{"compound": "B2NP", "space_group": "R3m", "system": "(11-20) surface, 5.8 Å film", "method": "DFT-LDA", "ionisation energy [eV]": 5.57}
{"compound": "cubic copper (Cu)", "space_group": "Fm-3m", "system": "(110) face, film 18.9 angstroms in thickness", "lab value": "Cu (Fm-3m): mean surface energy = 1.7 J/m² (solid-vapor)", "method": "EAM (force field)", "surface energy per unit area [J/m²]": 1.48}
{"compound": "monoclinic W4TeS3Se4", "space_group": "Pm", "method": "r2SCAN+rVV10", "calculated density [g/cc]": 8.590, "⟨dNN⟩ [Å]": 2.475, "lattice parameter a [Å]": 5.673, "lattice constant b [Å]": 3.284, "c-axis lattice parameter [Å]": 13.23, "angle between the a and c axes of the conventional cell [degrees]": 90.92}
{"compound": "TaAl", "space_group": "P4/mmm", "method": "GGA-PBE", "N(E) within ~0.4 eV of EF [states/eV per atom]": 0.444}
{"compound": "tetragonal Ba2CuO2Te", "space_group": "P4/mmm", "system": "neutral vacancy on the barium sublattice, 24 atoms per supercell", "method": "GGA-PBE", "mean outward relaxation of the nearest neighbours around the defect [Å]": 0.151, "maximum host-atom displacement Δr_max [Å]": 0.309}
{"compound": "trigonal In3AsSb2", "space_group": "P-3m1", "system": "(10-10) face, film 3.5 angstroms in thickness", "method": "GGA-PBEsol", "⟨dNN⟩ [Å]": 2.731, "film thickness t from the outermost nuclear positions [Å]": 3.177, "minimum atomic pair distance r_min [Å]": 2.664}
{"compound": "BaMn2P2", "space_group": "I4/mmm", "system": "(101) surface, 3.6 Å film", "method": "GGA-PBE", "total magnetic moment per atom [μ_B/atom]": 1.25}
{"compound": "orthorhombic MgZnGe4O10", "space_group": "Amm2", "system": "neutral vacancy on the germanium sublattice (site 2 of 2), 48 atoms per supercell", "method": "GGA-PBE", "total spin moment per cell [μB]": 2, "largest local spin magnetic moment μ_spin [μB]": 0.822}
{"compound": "vacancy-ordered double perovskite caesium hexachloroplumbate(IV)", "space_group": "Fm-3m", "system": "(111) face, film 12.5 angstroms in thickness", "method": "GGA-PBE", "surface energy per unit area [J/m²]": 0.05}
{"compound": "rhombohedral barium fluorogermanate (BaGeF6)", "space_group": "R-3m", "system": "boron dopant on a germanium site, +1.6% biaxial strain in the (0001) plane, 1/4 doping", "method": "GGA-PBE", "c-axis lattice parameter [Å]": 7.201, "mean dopant-site bond length (CN = 6) [Å]": 1.914, "relative change in volume per atom [%]": 0.333}
{"compound": "SnCSi22", "space_group": "P1", "method": "MACE-MPA-0 (machine-learned potential)", "volume per atom [Å³/atom]": 20.1}
{"compound": "NbV3Se8", "space_group": "C2/m", "method": "r2SCAN meta-GGA", "total magnetic moment per atom [μ_B/atom]": 0.35}